DFT results

Crystal, Space group, System, Method, Remark, Result, experimental value
monoclinic indium copper oxide (InCuO), C2/c, under 2.5 GPa pressure, r2SCAN, -, lattice parameter along the a axis 6.859 angstrom; unit-cell parameter b 6.146 angstrom; cell length c 10.25 angstrom; crystal density 6.242 g/cm³; mean distance to the closest neighbouring atom 1.989 angstrom, -
rutile HfO2, P42/mnm, at 3 GPa, PBE, -, lattice parameter along the a axis 4.833 angstrom; cell length c 3.215 angstrom; crystal density 9.309 g/cm³; mean distance to the closest neighbouring atom 2.085 angstrom; shortest O–neighbor distance in the first coordination shell 2.085 angstrom; maximum first-shell bond length around oxygen 2.088 angstrom, HfO2 (phase not stated) at ambient pressure: density = 10.2 g/cm³
Ge2Sn3Si3, R3m, -, PBEsol, -, lattice parameter along the a axis 4.187 angstrom; cell length c 40.98 angstrom; crystal density 4.688 g/cm³; mean distance to the closest neighbouring atom 2.514 angstrom; shortest Sn–neighbor distance in the first coordination shell 2.577 angstrom; maximum first-shell bond length around tin 2.655 angstrom, -
CdMnTe2, Cm, -1.5% biaxial strain in the (001) plane, PBEsol, -, lattice parameter along the a axis 7.584 angstrom; unit-cell parameter b 4.446 angstrom; cell length c 7.828 angstrom; crystal density 5.619 g/cm³; mean distance to the closest neighbouring atom 2.690 angstrom; shortest Cd–neighbor distance in the first coordination shell 2.778 angstrom, -
hexagonal tantalum niobium nitride (Ta2NbN3), P-62m, -, PBE, -, lattice parameter along the a axis 5.231 angstrom; cell length c 2.916 angstrom; crystal density 11.94 g/cm³; mean distance to the closest neighbouring atom 2.099 angstrom, -
monoclinic strontium erbium iron oxide (SrErFe4O7), C2, -, PBE+U, -, lattice parameter along the a axis 8.726 angstrom; unit-cell parameter b 9.144 angstrom; cell length c 6.234 angstrom; β (conventional cell) 133.8 deg, -
monoclinic SiTeI2, C2/m, -, rev-vdW-DF2, doubtful, lattice parameter along the a axis 15.59 angstrom; cell length c 10.53 angstrom, -
TiCoGe, P-62m, -, PBE, -, lattice parameter along the a axis 6.176 angstrom; cell length c 3.754 angstrom; crystal density 7.207 g/cm³; mean distance to the closest neighbouring atom 2.469 angstrom; shortest Ge–neighbor distance in the first coordination shell 2.390 angstrom; maximum first-shell bond length around germanium 2.668 angstrom, "a = 6.222, c = 3.727 Å (Fe2P type, hexagonal, X-ray diffraction)"